Simulation summary

rev-vdW-DF2 predicts that In in place of one Ti atom 4.2 Å below the Si-terminated C49-TiSi2(021) surface (axes a < c < b) (remark: the real surface would probably be partly covered by its own adatoms) has a z(In) − z(top atoms of clean surface) of -3.98 Å, an off-site relaxation distance of indium of 0.20 Å, a nearest-neighbor In–Si distance of 2.65 Å, a nearest-neighbor In–Ti distance of 3.13 Å, a Bader charge on In of 0.50 e and a largest host-lattice atomic displacement u_max of 0.22 Å.